Calculated properties

| formula | symmetry | case | method | remark | result |
|---|---|---|---|---|---|
| NiF2(110) | - | top Ni atom (originally bonded to 5 F), 1.20 nm² cell | r2SCAN+rVV10 | - | Bader charge of the Ni atom 1.47 e; shortest Ni–surface bond length 1.94 angstrom |
| step in which adsorbed CH3NCH and adsorbed O react to give adsorbed CH3NC and adsorbed OH on Mo(321) | - | - | rev-vdW-DF2 | - | C-H separation at the saddle point for the dissociating bond 1.46 angstrom; transition-state H–O distance for the bond being formed 1.19 angstrom; magnitude of the TS imaginary frequency with the slab atoms held fixed 1324 cm-1; transition-state net Bader charge of the adsorbate -1.80 e; zero-point energy correction to the forward activation energy -0.13 eV |
| gaseous SbH2(vinyl) | - | name: dihydrido(vinyl)antimony | ωB97M-V//ωB97X-D3(BJ) | the ion is at best metastable | Sb-centred 5p character of the orbital holding the additional electron in the structurally relaxed anion 49 %; H-centred 1s character of the orbital holding the additional electron in the structurally relaxed anion 30 %; C-centred 2p character of the orbital holding the additional electron in the structurally relaxed anion 5 %; contribution from outside the free atoms' occupied shells to the extra electron's orbital in the optimised anion 10 %; r_rms of the extra electron's orbital in the relaxed anion 2.3 angstrom |
| aqueous Ge-H bond oxidation with AcOOH as the oxidant in the Ge(SiH3)2(OH)-H cluster used to model SiGe | - | 3 further explicit waters, etchant at 1 mol/L, one-step oxidation | ωB97M-V/SMD//B3LYP-D4 | this method missed its lab check | relative Gibbs energy of the pre-reactive complex (25 °C, separated reactants as zero) 20.5 kJ/mol; ΔGPC relative to isolated reactants (T = 25 °C) -364.6 kJ/mol |
| Pd5TlAs | P4/mmm | r2SCAN structure | r2SCAN with spin–orbit coupling | - | mean Fermi velocity vF 6.86 ×10⁵ m/s |
| amorphous InGaZnO4 (cooled at 270 K/ps) | - | H atom (of a hydroxyl; nearest O at 0.967 and 2.32 Å; its O has In at 2.22 Å (which has 6 O), In at 2.24 Å (3 O), Zn at 2.24 Å (5 O)) at interstitial H (charge -1; as a hydroxyl; nearest metals Zn at 2.5 Å, In at 2.5 Å, In at 2.7 Å, Zn at 2.7 Å and Zn at 2.8 Å) | LAK on r2SCAN geometries | such values missed their lab check, which had only other elements; a learned potential made the glass; the structure isn't a minimum in HSE06; it may ionize in a larger cell; metals trap two of the electrons, and in HSE06 such forms are almost never as stable as charge +1; includes a lasting rearrangement of the glass | electric quadrupole coupling constant C_Q of the ²H nucleus 0.297 MHz; electric-field-gradient (EFG) asymmetry η 0.04 |
| beta-Si3N4 | P63/m | Au on the Si site (Au_Si), net spin 2 μB at charge +1 and 1 μB at charge 0 | DD-r2SCAN | the spin is unsure; such barriers missed their lab check, and real ones can be far lower | classical hole trapping barrier from configuration-coordinate potential energy curves, defect charge 0 before capture 0.04 eV; hole capture barrier from Marcus theory (initial charge state 0) 0.02 eV |
| β-Ga2O3(010) without adsorbates | - | reaction SiMe3(NMe2) → SiMe3* + NMe2* (dissociative adsorption), 1.37 nm² cell | r2SCAN+rVV10 | - | change in activation energy on including ZPE, with the adsorbed state as the initial state -0.02 eV; ZPE correction to the apparent activation barrier, measured from the separated reactants -0.02 eV; ΔE_ZPE of adsorption, prior to reaction 0.01 eV; ZPE contribution to the overall reaction energy, from the separated reactants to the product 0.00 eV |
| Sn in place of Al at the Σ = 5 (310) symmetric tilt grain boundary (tilt axis [001]) in θ-CuAl2 | - | one solute atom per 0.91 nm² | DFT-r2SCAN | not checked against measurements | Rice-Wang ΔW_sep per solute, most favorable free-surface site on either side of the fracture (< 0 embrittling) -0.90 eV; Δ(2γ_int), solute at its most stable site on either fracture surface -0.16 J/m2; FS segregation energy of the solute from a substitutional site in bulk CuAl2, minimum-energy site on either fracture surface (negative = bound) -1.16 eV |
| alpha-quartz SiO2 | - | Mg–B complex (Mg_Si–B_Si), charge -2, spin 1/2, about C1 symmetry, nucleus: O with 1 B at 1.45 Å and 1 Si at 1.59 Å, 2.3 Å from the atom with the most spin | r2SCAN on HSE06 geometries | - | ¹⁷O CQ -5.40 MHz; N↑ − N↓ in the atom's Voronoi cell 0.069 electrons |
| oxygen vacancy near the interface of a HfO2/SiO2 bilayer on (001)-oriented Si0.75Ge0.25 strained to the lattice parameter of Si | - | 1.2 Å into the amorphous SiO2 from interface 1, the upper (001) face of Si0.75Ge0.25 against SiO2, total charge 0, reaction: Si-Si + H2 → Si-H + H-Si | r2SCAN + transition-state theory with a kT/h prefactor | one path at one site in one model; not checked against measurements | log₁₀ of the forward reaction rate (s⁻¹) including zero-point energy at 125 °C -12.8; log₁₀ of the forward reaction rate (s⁻¹) including zero-point energy at 400 °C -2.1; base-10 logarithm of the reverse rate constant (s⁻¹) including zero-point energy at 125 °C -25.7; base-10 logarithm of the reverse rate constant (s⁻¹) including zero-point energy at 400 °C -9.7 |
| Si2ON2 | Cmc21 | K on the Si site (K_Si) | DFT-r2SCAN | - | Bader charge of the K atom in charge state +2 0.82 e; Bader charge of the K atom in charge state +1 0.82 e; Bader charge of the K atom in charge state -1 0.80 e; Bader charge of the K atom in charge state -2 0.79 e; Bader charge of the K atom in charge state -3 0.79 e |
| AlCpCl2 adsorbed on Al/Rh-terminated RhAl(110) | - | - | optB88-vdW//rev-vdW-DF2 | the same calculation in rev-vdW-DF2 missed its lab check on binding energies | free energy of adsorption with harmonic vibrational contributions at 200 °C and 10 Pa -1.09 eV; free energy of adsorption with harmonic vibrational contributions at 300 °C and 10 Pa -0.79 eV; free energy of adsorption with harmonic vibrational contributions at 400 °C and 10 Pa -0.49 eV |
| the gas-phase reaction Hf(NH2)(OMe)3 → Hf(NH2)(OMe)2 + OMe | - | - | a collision-limit estimate on r2SCAN-D4//PBE0-D3(BJ) | not checked against measurements | log10 of an upper bound on the high-pressure rate constant in s⁻¹ at 200 °C -32.0; log10 of an upper bound on the high-pressure rate constant in s⁻¹ at 300 °C -23.1; log10 of an upper bound on the high-pressure rate constant in s⁻¹ at 400 °C -16.8 |
| C40 TaSi2 | P6222 | r2SCAN structure | HSE06 + Boltzmann transport with a constant mean free path | not checked against measurements | three-axis-averaged transverse orbital Δρ/ρ(0) at Bℓ = 100 T nm (ℓ the mean free path) 0.69 %; three-axis-averaged transverse orbital Δρ/ρ(0) at Bℓ = 1000 T nm (ℓ the mean free path) 26 %; orbital magnetoresistance with field parallel to current (average of three axes, B times mean free path = 100 T nm) 0.47 %; orbital magnetoresistance with field parallel to current (average of three axes, B times mean free path = 1000 T nm) 17 % |
| NiSi2 | Fm-3m | free-standing 1.66 nm diameter [100] nanowire, 90 atoms per repeat, as Ni30Si60 | RPBE on rescaled r2SCAN geometries | this method missed its lab check on elements' work functions | work function 4.57 eV |
| wurtzite GaN | P63mc | B diffusing interstitially, path: the lowest for long-range travel within one plane, charge +1 | DFT-r2SCAN | not checked against measurements | Em 1.41 eV |
| one Fe atom on suspended single-layer 1H-MoS2 with a vacancy cluster of one Mo plus three nearest-neighbour S atoms, cut from the top face | - | - | r2SCAN+rVV10 | not checked against measurements; the atom falls into the opening, which then holds it; a hop in from further out wasn't calculated; leaving the opening costs more | top-to-bottom penetration barrier (Eb) from the as-landed adsorbed state 0.00 eV; through-sheet diffusion barrier from below, starting at the landing site 0.00 eV |
| OH adsorbed on Ir(111)-(2×2)-O with 0.25 ML O in fcc hollows | - | coverage 0.98 per nm², intact | rev-vdW-DF2 | - | shortest O(adsorbate)-Ir(surface) bond length 1.96 angstrom |
| Ge–O bond cleavage in GeH(GeH3)2–OH (germanium cluster model) by H3PO4 in aqueous solution | - | 3 further explicit waters, etchant at 1 mol/L, associative path | LC-ωPBE-D3(BJ)/SMD//B3LYP-D4 | this method missed its lab check; no saddle was found, so a constrained structure stands in for it | free energy of the Ge–O bond-forming transition state TS1 relative to the isolated reactants at 25 °C 44.8 kJ/mol; ΔG of TS2 vs. separated reactants (Ge–O cleavage, 25 °C) 11.2 kJ/mol |
| NiAl3 | Pnma | vacancy on the Ni sublattice (V_Ni) | RPBE + dilute-defect thermodynamics | not checked against measurements | low-T effective defect formation energy, E_f^eff, for the on-stoichiometry crystal 0.97 eV |
| Rh | Fm-3m | in tension along [100], other stresses relaxed | DFT-r2SCAN | run without spin, though a magnetic state lies lower at the highest stress | transverse strain perpendicular to the loading direction and to [010] at 1% tensile strain -0.3 %; transverse strain perpendicular to the loading direction and to [010] at 2.5% tensile strain -0.7 %; transverse strain perpendicular to the loading direction and to [010] at 5% tensile strain -1.3 %; transverse strain perpendicular to the loading direction and to [010] at 7.5% tensile strain -1.9 %; transverse strain perpendicular to the loading direction and to [010] at 10% tensile strain -2.5 % |
| HCl adsorbed on H-terminated Si(111), with one H on each top Si atom | - | coverage 0.87 per nm², intact | rev-vdW-DF2//r2SCAN+rVV10 | not checked against measurements | adsorption energy, negative when adsorption is favourable -0.13 eV |
| rutile GeO2 | P42/mnm | Y on the Ge site (Y_Ge), charge -1, no free-carrier scattering, 1e20 defects/cm³ | r2SCAN + T-matrix and Boltzmann transport | this method missed its lab check on dopants that give free carriers; the defect's scattering is probably a little low; rough, as an atom is too loosely held to be harmonic | defect contribution to the mean phonon scattering rate at 1.5 THz 2.2 ns⁻¹; defect contribution to the mean phonon scattering rate at 2 THz 3.2 ns⁻¹; defect contribution to the mean phonon scattering rate at 3 THz 12 ns⁻¹; defect contribution to the mean phonon scattering rate at 4 THz 90 ns⁻¹; defect contribution to the mean phonon scattering rate at 6 THz 110 ns⁻¹; defect contribution to the mean phonon scattering rate at 8 THz 140 ns⁻¹ |